Computed values

(110) surface of molybdenum with a 2×1 superstructure of oxygen in threefold hollows at half-monolayer coverage, surface Mo atom (bonded to O and 10 Mo, and to C of the adsorbate; 1.1 Å below the adsorbate-free surface's top heavy atom; one of 3 alike) beside intact adsorbed C2H4, adsorption density 0.89 nm⁻² by r2SCAN on r2SCAN+rVV10 geometries (remark: a bond of the surface opens) -> ground-state Bader charge of Mo 0.52 e, Bader atomic charge q(Mo) in the core-hole final state, hole charge counted 0.08 e, spread of the Mo 3d5/2 initial-state shifts across like atoms (highest minus lowest) 0.15 eV